First-principles data

r2SCAN gives wurtzite-type GaN with beryllium substituted on 4.17% and silicon on 4.17% of the cation sites (stress-free, one quasi-random Ga44Be2Si2N48 cell) (remark: the same calculation in HSE06 missed its lab check) a calculated band gap Eg (counting any defect levels) of 2.46 eV.

PBEsol predicts that monoclinic (P21/c) HfO2 with N on 3.12% of the anion sites and compensating vacancies on 1.56% of the O sites (clamped to the polar phase's (111) plane at 0% biaxial strain, in its own lowest orientation, Hf32O61N2 cell) (remark: not checked against measurements; the monoclinic phase is strongly distorted) has a calculated band gap Eg (counting any defect levels) of 3.43 eV.

HSE06 on r²SCAN+rVV10 geometries gives wurtzite-type AlN with gallium substituted on 16.7% and lanthanum on 16.7% of the cation sites (stress-free, one quasi-random Al32Ga8La8N48 cell) (remark: this method missed its lab check) a calculated band gap Eg (counting any defect levels) of 3.32 eV.

HSE06 on r²SCAN+rVV10 geometries predicts that rock salt AlN with Ga on 8.33% of the cation sites and Lu on 8.33% of the cation sites (stress-free, one quasi-random Al40Ga4Lu4N48 cell) (remark: this method missed its lab check) has a calculated band gap Eg (counting any defect levels) of 4.47 eV.

HSE06 on r²SCAN+rVV10 geometries gives zinc blende AlN co-doped with 4.17% Ca and 4.17% Sn on the cation sites (stress-free, one quasi-random Al44Ca2Sn2N48 cell) (remark: this method missed its lab check) a calculated band gap Eg (counting any defect levels) of 3.23 eV.

HSE06 on r²SCAN+rVV10 geometries predicts that wurtzite Zn0.67Mg0.33O with Ce on 2.08% of the cation sites and compensating vacancies on 2.08% of the cation sites (stress-free, one quasi-random Zn30Mg16CeO48 cell, uniform polarization reversal through the layered hexagonal structure) has a calculated band gap Eg (at the transition state) of 3.21 eV.

HSE06 on r²SCAN+rVV10 geometries gives Mg/Mo co-doped tetragonal ZrO2 (P42/nmc) with 6.25% Mg and 6.25% Mo on the cation sites (stress-free, one quasi-random Zr28Mg2Mo2O64 cell) (remark: not checked against measurements) a calculated band gap Eg (counting any defect levels) of 3.55 eV.

PBEsol gives Pbcn-phase HfO2 with Sn substituting 6.25% of the cations (clamped to the polar phase's (111) plane at +2% biaxial strain, in its own lowest orientation, one quasi-random Hf30Sn2O64 cell) (remark: not checked against measurements) a calculated band gap Eg (counting any defect levels) of 4.30 eV.

r2SCAN predicts that layered hexagonal (held flat) AlN with Mg on 12.5% of the cation sites and Zr on 12.5% of the cation sites, with the dopants filling whole columns along c (stress-free, Al36Mg6Zr6N48 cell) (remark: the same calculation in HSE06 missed its lab check) has a calculated band gap Eg (counting any defect levels) of 2.32 eV.

HSE06 on r²SCAN+rVV10 geometries predicts that perovskite BaTiO3 with 2 Bi for Ba and 2 Sc for Ti in 8 formula units (one quasi-random cell, stress-free, space group Cm) (remark: not checked against measurements) has a calculated band gap Eg of 4.08 eV.

HSE06 on r²SCAN+rVV10 geometries predicts that Ca-doped layered hexagonal ZnS (16.7% of cation sites, layers held flat) (stress-free, one quasi-random Zn40Ca8S48 cell) (remark: this method missed its lab check) has a calculated band gap Eg (counting any defect levels) of 2.62 eV.

r²SCAN+rVV10 predicts that polar orthorhombic (Pca21) ZrO2 with Lu on 6.25% of the cation sites and compensating vacancies on 1.56% of the O sites (clamped to the polar phase's (111) plane at 0% biaxial strain, in its own lowest orientation, one quasi-random Zr30Lu2O63 cell) (remark: not checked against measurements) has a calculated band gap Eg (counting any defect levels) of 3.73 eV.